Simulation summary

* Ni2O7Sc2 (space group Fd-3m, No. 227), Zr substituting for Sc: r2SCAN with HSE06 band edges (remark: further charges may be stable) transition level above valence band (+1/0) 1.97 eV, transition level below conduction band (+1/0) 0.03 eV
* Na5O5V(111) surface (space group Pbcm, No. 57), terminated by half a plane of Na4O2 over 2 Na, from the bulk band edges: HSE electron affinity 0.4 eV